* BiGa2S4 in P4/nnc, tetragonal: HSE calculated least direct gap 3.43 eV, calculated band gap with spin-orbit coupling 2.42 eV
* Nd3Se2I5 in Pnma, orthorhombic: HSE (remark: 4f levels left out) calculated least direct gap 2.81 eV, calculated band gap with spin-orbit coupling 2.59 eV
* AgZn2AlTe4 in I-42m: HSE calculated least direct gap 2.07 eV
* Ruddlesden-Popper SrNdCoO4 in I4mm, tetragonal: HSE (remark: 4f levels left out) calculated least direct gap 3.02 eV